{"formula": "Ti₂GaN", "sg": "P6₃/mmc", "case": "Sb substitutional on Ga, 1 out of 8", "xc": "PET-OMat-S (machine-learned potential)", "substitutional energy [eV]": 0.4}
{"formula": "Ta3NbCo8", "sg": "P-4m2", "case": "Zr substituting for Ta (next to 12 Co and 4 Ta), 1 in 6", "xc": "DFT (LDA)", "remark": "doubtful: it includes the strain energy of another functional's geometry", "substitutional energy [eV]": -0.2}
{"formula": "Ca₄Hf₄O₁₁", "sg": "Pm", "case": "Y substitutional on Hf (6-fold site), 1 out of 8", "xc": "DFT-r2SCAN", "remark": "doubtful: two programs disagree under PBEsol", "substitutional energy [eV]": -0.2}
{"formula": "D022 TaPd₃", "sg": "I4/mmm", "case": "Cd substitutional on Pd (site 2 of 2), 1 out of 27", "xc": "r2SCAN+D3(BJ)+SOC", "remark": "doubtful: it includes the strain energy of another functional's geometry", "substitutional energy [eV]": 1.2}
{"formula": "ZnS (zinc sulfide)", "sg": "P3m1", "case": "C substitutional on S (site 8 of 8), 1 out of 24", "xc": "MACE-MPA-0 (machine-learned potential)", "substitutional energy [eV]": 5.5}
{"formula": "ordered Mg₀.₁₂₅Cd₀.₈₇₅O", "sg": "P3m1", "case": "Au substitutional on Cd (site 2 of 3), 1 out of 21", "xc": "DFT-HSE06", "remark": "doubtful: it includes the strain energy of another functional's geometry", "substitutional energy [eV]": 3.6}
{"formula": "Pt₃NiSe₈", "sg": "R-3m", "case": "Au substitutional on Pt, 1 out of 12", "xc": "SevenNet-l3i5 (machine-learned potential)", "remark": "doubtful: it includes the strain energy of another functional's geometry", "substitutional energy [eV]": 1.3}
{"formula": "Cd₄Hg₃SeTe₆", "sg": "P1", "case": "Sb substitutional on Te (site 3 of 6), 1 out of 12", "xc": "DFT-r2SCAN", "substitutional energy [eV]": 1.5}